Computed values

Calculations on a Bi substitutional on Se (site 2 of 3) in Ta₂PdSe₆ (space group C2/m, No. 12) (1 of 18 replaced) with r²SCAN+D3(BJ) yield a lattice constant a of 12.78 Å, a lattice constant b of 3.363 Å, a lattice constant c of 10.74 Å, a mean distance from the doped site to its 3 nearest neighbours of 2.873 Å and a change in volume per atom of 1.933 %.
With DFT-LDA, we obtain for RuPdGa₂ (110) (space group P4/mmm, No. 123) (4.3 Å thick) (remark: doubtful) a density of states within about 0.2 eV of the Fermi level of 0.876 states/eV per atom.
With SevenNet-l3i5 (machine-learned potential), we obtain for BaZrN₂ (space group I4̄2d, No. 122) (remark: doubtful: it relaxed to a cell whose proportions differ from the given one's by over 8%) an elastic constant C44 of 37.30 GPa and a Poisson's ratio (Hill average) of 0.373.
Calculations on Mn₃Ir (111) (space group Pm3̄m, No. 221) (8.2 Å thick) with rev-vdW-DF2 (remark: doubtful) yield a density of states within about 0.2 eV of the Fermi level of 1.274 states/eV per atom and a spin polarisation near the Fermi level of -1.68 %.
Calculations on TaRh2Ni (space group I4/mmm) with mBEEF (remark: doubtful: it includes the strain energy of another functional's geometry) yield an energy of formation of -0.5 eV/atom.
Calculations on TiRh₅Ga₄ (101) (space group P4/mmm, No. 123) (11.5 Å thick) with HISS yield a density of states within about 0.2 eV of the Fermi level of 0.298 states/eV per atom.
Calculations on a neutral Sb-on-Zn antisite defect in SrZnSb₂ (space group P4/nmm, No. 129) (32-site supercell, all Δμ = 0 relative to the elemental phases) with DFT (PBEsol) yield a defect formation energy of 2.0 eV.
Calculations on Ca₂Pb₂TeS₃ (space group I4/mmm, No. 139) with DFT (PBEsol) yield a mean electron mass of 0.15 m_e.